We ran DFT-r2SCAN on the (112) surface plane of monoclinic H5NaO6P2 [Cc] and found that its γ_surf is 0.25 J/m^2.
When the (001) surface plane of orthorhombic P4Se5 [Pna21] is calculated with r²SCAN+D4, the γ_surf is 0.16 J/m^2.
When LiGaAs2O7 [C2] is calculated with DFT-r2SCAN, the calculated direct gap E_g^dir is 3.88 eV.
We ran DFT-r2SCAN on the (10-11) surface plane of rhombohedral Ga2Hf5N3 [R-3m] and found that its γ_surf is 1.93 J/m^2.
We ran DFT-r2SCAN on orthorhombic CoFe14Si [Cmmm] and found that its G-modulus is 76 GPa and its Young's modulus of elasticity is 199 GPa.
We ran DFT-r2SCAN on the (110) surface plane of monoclinic C4IrSc3 [C2/m] and found that its γ_surf is 1.60 J/m^2.
When the (212) surface plane of CuAu-I-type MnPd is calculated with DFT-r2SCAN, the electron work function is 4.22 eV.
When cubic AlCo2Ga [Fm-3m] is calculated with DFT-r2SCAN, the maximum magnetic moment on an individual atom is 0.70 Bohr magnetons, the μ_0M_s is 0.00 T, the abs(P(E_F)) is 0.00 % and the energy gain of the FM state over the most stable alternative spin configuration is -33 meV per magnetic atom.
We ran r²SCAN+DMFT at 600 K with a fixed double counting on orthorhombic Cu3La2Ni [Imm2] (double counting: fixed, bands: r2scan, kelvin: 600) and found that its spectral weight on magnetic ions normalised to the total at the poorer edge of the DMFT energy gap, assigned 0 if there is no gap or a broad band sets it is 0.00 %.
When monoclinic CuGaMo2O8 [C2/c] is calculated with DFT-r2SCAN, the average volume per atom is 10.6 Å3/atom.
When post-perovskite CaIrO3 is calculated with DFT-HSE06, the enthalpy of formation is -1.73 eV/atom.
We ran DFT-HSE06 on trigonal SbSe [P-3m1] and found that its calculated VBM–CBM gap is 0.00 eV.
When tetragonal Cu2PdTi2 [P4/nmm] is calculated with DFT-r2SCAN, the G-modulus is 68 GPa and the Young's modulus of elasticity is 177 GPa.
We ran DFT-r2SCAN on the (40-3) surface plane of monoclinic HfMo2Nb6 [C2/m] and found that its electron work function is 4.59 eV.
Measurements on NiSe (phase not stated) find a formation enthalpy of -14.1 kcal/mol (298 K). We ran r²SCAN+rVV10 on rhombohedral NiSe [R3m] and found that its enthalpy of formation is -0.35 eV/atom.
We ran r²SCAN+U on monoclinic CoFO [P21] and found that its calculated density is 5.07 g/cm^3 and its formation energy with respect to competing phases is 115 meV atom⁻¹.